Compound & System & Theory & Remark & Result \\
\hline
gas-phase Si2H6 activation by Ru(CH2CHCHCH2)(CO)2 through oxidative addition to yield Ru(CH2CHCHCH2)(SiH3)2(CO)2 & - & transition-state theory with Eckart tunneling on ωB97M-V//ωB97X-D3(BJ) & this method missed its lab check on rates; overstated, as the saddle lies below the reactants; may be far slower at low pressure & high-pressure-limit log₁₀(reaction efficiency per collision) at 100 °C -3.1; high-pressure-limit log₁₀(reaction efficiency per collision) at 200 °C -3.7; high-pressure-limit log₁₀(reaction efficiency per collision) at 300 °C -4.1; high-pressure-limit log₁₀(reaction efficiency per collision) at 400 °C -4.3 \\
clean (100) surface of TiN & reaction Ru(chd)(CO)3 → Ru(chd)(CO)2* + CO* (Ru(chd)(CO)3 = tricarbonyl(1,3-cyclohexadiene)ruthenium) at a full inhibitor layer of acetic acid (bound by AcOH → C2H3O2* + ½ H2; 5.6 per nm²), 1.78 nm² supercell, gas pressure 10 Pa & transition-state theory on rev-vdW-DF2//r2SCAN+rVV10 & not checked against measurements; from a constrained structure, not a true saddle; with estimated vibrations & log10 of the reactive uptake coefficient at 250 °C -41.0 \\
gas-phase ligand exchange Ti(N(CH3)2)4 + SiH2Cl2 → Ti(N(CH3)2)3Cl + SiH2ClN(CH3)2 & - & transition-state theory with Eckart tunneling on ωB97M-V//ωB97X-D3(BJ) & not checked against measurements; overstated, as the saddle lies below the reactants & high-pressure-limit log₁₀(reaction efficiency per collision) at 100 °C -7.9; high-pressure-limit log₁₀(reaction efficiency per collision) at 200 °C -7.8; high-pressure-limit log₁₀(reaction efficiency per collision) at 300 °C -7.7; high-pressure-limit log₁₀(reaction efficiency per collision) at 400 °C -7.6 \\
amorphous Al2O3 with 7.2 OH per nm² & reaction [C4H9O3P]H* + MoO2Cl2 → [C4H9O3P]MoO2Cl* + HCl at a full inhibitor layer of butylphosphonic acid (bound by BuPO3H2 + OH* → PC4H10O3* + H2O; 5.4 per nm²), less one molecule per cell,, 1.11 nm² cell, gas at 10 Pa & transition-state theory on rev-vdW-DF2//r2SCAN+rVV10 & not checked against measurements; no saddle was found; one patch of a glass that a learned potential made; the products lie above the transition state; the reference layer relaxed to a lower form; the slab has a lower form; with estimated vibrations & log10 of the reactive uptake coefficient at 400 °C -4.1 \\
ligand-exchange pathway from TiBr4 + BCl3 to TiBr3Cl + BBrCl2 in the gas phase & - & transition-state theory with Eckart tunneling on ωB97M-V//ωB97X-D3(BJ) & not checked against measurements & high-pressure-limit log₁₀(reaction efficiency per collision) at 100 °C -11.5; high-pressure-limit log₁₀(reaction efficiency per collision) at 200 °C -10.1; high-pressure-limit log₁₀(reaction efficiency per collision) at 300 °C -9.2; high-pressure-limit log₁₀(reaction efficiency per collision) at 400 °C -8.5 \\
gas-phase ligand exchange Rh(hfac)(CO)2 + Al(CH3)3 → Rh(CH3)(CO)2 + Al(hfac)(CH3)2 & hfac: hexafluoroacetylacetonate & transition-state theory with Eckart tunneling on ωB97M-V//ωB97X-D3(BJ) & not checked against measurements; one step's saddle wasn't found in DFT; overstated, as the saddle lies below the reactants & high-pressure-limit log₁₀(reaction efficiency per collision) at 100 °C -4.2; high-pressure-limit log₁₀(reaction efficiency per collision) at 200 °C -4.6; high-pressure-limit log₁₀(reaction efficiency per collision) at 300 °C -4.8; high-pressure-limit log₁₀(reaction efficiency per collision) at 400 °C -5.0 \\
silyl-transfer reaction TaF5 + SiH2Cl2 → Ta(SiHCl2)F4 + HF in the gas phase & - & transition-state theory with Eckart tunneling on ωB97M-V//ωB97X-D3(BJ) & not checked against measurements & high-pressure-limit log₁₀(reaction efficiency per collision) at 100 °C -29.9; high-pressure-limit log₁₀(reaction efficiency per collision) at 200 °C -24.7; high-pressure-limit log₁₀(reaction efficiency per collision) at 300 °C -21.2; high-pressure-limit log₁₀(reaction efficiency per collision) at 400 °C -18.8 \\
gas-phase reaction In(CH3)3 + HI → In(CH3)2I + CH4 & - & transition-state theory with Eckart tunneling on ωB97M-V//ωB97X-D3(BJ) & this method missed its lab check on rates & high-pressure-limit log₁₀(reaction efficiency per collision) at 100 °C -6.5; high-pressure-limit log₁₀(reaction efficiency per collision) at 200 °C -6.0; high-pressure-limit log₁₀(reaction efficiency per collision) at 300 °C -5.7; high-pressure-limit log₁₀(reaction efficiency per collision) at 400 °C -5.4 \\